First-principles data

Task: estimate the HSE06 on r2SCAN geometries result for an In atom (bonded to 5 O; 3.70 Å from the defect) at an O vacancy (charge 0; the missing O was bonded to 3 Zn; nearest metals Zn at 1.5 Å, Zn at 1.7 Å, Zn at 1.7 Å, Zn at 2.9 Å and Zn at 3.2 Å) in amorphous In-Zn oxide (In:Zn = 1:2) (remark: such values missed their lab check, which had only other elements; a learned potential made the glass; the sign means little, as η is near 1).
Answer: QCC C_Q for In-115 -299 MHz

Task: estimate the ωB97M-V/SMD//B3LYP-D4 result for aqueous Ge–N bond cleavage by HF and H3O⁺ in the GeF3-NHGe(OH)3 cluster model of an oxidized germanium nitride surface (3 further explicit waters, etchant at 1 mol/L, its parts already together, an alternative to the lowest path found, associative path) (remark: this method missed its lab check; rough, as a constrained structure stands in for a saddle).
Answer: activation free energy at 25 °C (largest rise from the reactants or any earlier minimum) 50.9 kJ mol⁻¹